atomic Cl adsorbed on Al/Co-terminated CoAl(110) precovered with 7.7 Cl per nm², 0.91 nm² cell by RPBE//rev-vdW-DF2 (remark: the same calculation in rev-vdW-DF2 missed its lab check on clean surfaces) => adsorption energy (negative values indicate binding) -2.46 eV, adsorption energy relative to that on the clean surface (positive = destabilized) 0.78 eV
a free-standing (100) film of 6 cation layers cut from monoclinic (P21/c) Hf0.5Zr0.5O2, Hf and Zr in alternate planes, with 1 × (O replaced by 2 F) on each face per 27 Å² cell by r²SCAN on r²SCAN+rVV10 geometries (remark: not checked against measurements) => absolute value of the vacuum-level discontinuity across the film 0.01 eV
an N vacancy near the interface of amorphous Al2O3 on amorphous Si3N4, 5.2 Å into the amorphous Si3N4 from interface 2, at a site bonded to 3 Si by HISS (remark: one site in one model; a metastable level in HSE06; not converged with the cell's size; the same calculation in HSE06 missed its lab check) => (-2/-3) charge transition level above the VBM of amorphous Si$_3$N$_4$ 2.71 eV
monoclinic hafnium oxide, complex formed by a Ti dopant on a Hf site and the Li interstitial (Ti$_{\mathrm{Hf}}$–Li$_{\mathrm{i}}$), charge -1, spin 1, about C1 symmetry, nucleus: O with 2 Hf at 2.00 to 2.08 Å, 1 Li at 2.07 Å and 1 Ti at 2.19 Å, 2.19 Å from the atom with the most spin by r²SCAN on HSE06 geometries => ¹⁷O C$_Q$ -0.72 MHz, Voronoi atomic spin population ρ 0.032 electrons
diamond cubic silicon (Fd$\bar{3}$m), complex formed by a Bi substitutional and a S substitutional (BiSi–SSi), charge 0, spin 1/2, about Cs symmetry, nucleus: Si with 1 S at 2.30 Å and 3 Si at 2.33 to 2.36 Å, 4.0 Å from the atom with the most spin by PBEsol on HSE06 geometries (remark: probably depends on the cell's size; the isotropic part lacks core polarization) => isotropic HFCC of ²⁹Si -11.0 MHz, silicon-29 dipolar hyperfine coupling constant (A∥ − A$_{iso}$)/2 -6.59 MHz
α-alumina, complex formed by a Ga dopant on an Al site and the Cu interstitial (Ga$_{\mathrm{Al}}$–Cu$_{\mathrm{i}}$), charge 0, spin 1/2, about C3 symmetry, nucleus: Ga with 3 O at 1.91 to 1.92 Å and 1 Cu at 2.10 Å, part of the defect and with the most spin by DD-PBE0 on HSE06 geometries (remark: this charge is never the stable one; the isotropic part lacks core polarization) => Fermi contact term for ⁶⁹Ga 6006 MHz, ⁶⁹Ga anisotropic hyperfine parameter b (A∥ = a + 2b) 55.1 MHz
amorphous SiO2 with one OH group to six Si (modelled as Si36O75H6), reaction Si-O + CH3OH → Si-OCH3 + H-O of one molecule with one Si-O bond, at one 1.64 Å bond picked as typical, with the attacked Si bonded to 4 O, and the leaving O to 2 Si at an angle of 132° to the bond by PBE0-D3(BJ) on r²SCAN+rVV10 geometries (remark: the glass is a bond-switching model; leaves out any barrier to the bond's final parting) => theoretical Γ-point band gap of the cell at the transition state 7.45 eV
Mg on the Ni site at the (011) twin boundary in MnP-type NiSi, solute swapped for a Ni atom 2.7 Å from the plane of the boundary, one per 0.66 nm² of boundary area by DFT-r2SCAN (remark: not checked against measurements) => impurity segregation energy with respect to a substitutional lattice site in bulk NiSi (negative if bound) -0.24 eV
vapor-phase conversion of RuOF$_4$ and GeH$_4$ into RuH(O)F$_3$ and GeH$_3$F by exchange of ligands by r²SCAN-D4 on a saddle from the learned potential OrbMol-v2 (remark: not checked against measurements; DFT didn't confirm this saddle) => electronic energy of the singlet transition state relative to the separated reactants 16.2 kJ mol⁻¹
α-gallium nitride, complex formed by a F dopant on a N site and a Fe dopant on a Ga site (FN–FeGa), charge +1, spin 2, about Cs symmetry, nucleus: Ga with 4 N at 1.91 to 1.96 Å, 3.22 Å from the atom with the most spin, mean of 2 alike by DD-PBE0 on HSE06 geometries => ⁶⁹Ga quadrupole coupling constant 7.93 MHz, Voronoi atomic spin population ρ 0.011 electrons
diffusion of S along the (11$\bar{2}$4)[1$\bar{1}$00] symmetric tilt GB in hcp Ru by RPBE (remark: the same calculation in r2SCAN missed its lab check) => segregation energy, E$_{seg}$, with respect to the most stable bulk site in Ru (negative for attraction) -2.21 eV
aqueous cleavage of the Si-O bond of Si(OSi(OH)3)F2-OSi(OH)3 (a cluster model of SiO2) by water (helped by H3PO4), 1 M etchant, 3 more waters treated explicitly, associative channel by ωB97M-V/SMD//B3LYP-D4 (remark: this method missed its lab check) => ΔG(TS4) vs. separated reactants (Si–O cleavage, 25 °C) 38.7 kJ mol⁻¹, G$_{rel}$ of the product complex (25 °C, reference: infinitely separated reactants) 22.1 kJ mol⁻¹
NbN (niobium nitride) (Fm$\bar{3}$m), constant hydrostatic P = 4 GPa, tension ∥ [111], other σ$_{ij}$ relaxed, σ and ε referenced to the state under P alone by DFT-r2SCAN (remark: in r2SCAN the structure is unstable, or nearly so, even before it's strained) => [1$\bar{1}$0] lateral strain at a longitudinal tensile strain of 15% -5.4 %, [1$\bar{1}$0] lateral strain at a longitudinal tensile strain of 17.5% -6.1 %, [1$\bar{1}$0] lateral strain at a longitudinal tensile strain of 20% -6.6 %, [1$\bar{1}$0] lateral strain at a longitudinal tensile strain of 22.5% -7.0 %, [1$\bar{1}$0] lateral strain at a longitudinal tensile strain of 25% -7.4 %, [1$\bar{1}$0] lateral strain at a longitudinal tensile strain of 27.5% -7.7 %
amorphous multicomponent oxide with In, Ga and Zn cations in a mole ratio of 2:3:1, In atom (bonded to 6 O; 2.80 Å from the defect) at interstitial H (charge +1; as a hydroxyl; nearest metals Ga at 2.5 Å, Ga at 2.6 Å, Ga at 2.6 Å, Zn at 2.7 Å and In at 2.8 Å) by LAK on r²SCAN geometries (remark: such values missed their lab check, which had only other elements; a learned potential made the glass) => quadrupole coupling constant C_Q of ¹¹⁵In 249 MHz
W/Cu(111) (single adatom, B step, triangular microfacet) by r²SCAN+rVV10 (remark: the adatom is metastable, as it's lower once it enters or rearranges the surface; functionals disagree on its spin) => nearest-neighbor Cu distance at the step foot 2.51 Å, AIM atomic charge at the step's foot 0.35 e, absolute value of the Hirshfeld magnetic moment at the step's foot 2.92 μB
reaction Rh(MeCp)(chd)* + O* → Rh(cyclo[CH2CHCHCHCHCH])(MeCp)* + OH* on Rh(111) precovered with 7.6 O per nm², 1.57 nm² cell, chd: 1,3-cyclohexadiene by harmonic transition-state theory on rev-vdW-DF2 (remark: this method missed its lab check on clean surfaces' barriers; includes a transfer of charge that depends on the cell, and is probably overstated; the layer has a lower arrangement that the search missed; the layer rearranges into a higher form than its reference, and a lower one may exist; the search may have missed a lower arrangement of the layer; may be too fast, as any rise to the separated fragments isn't counted) => 200 °C forward rate constant per site at unit coverages, log10(k/s⁻¹) 7.8, 300 °C forward rate constant per site at unit coverages, log10(k/s⁻¹) 8.7, 400 °C forward rate constant per site at unit coverages, log10(k/s⁻¹) 9.3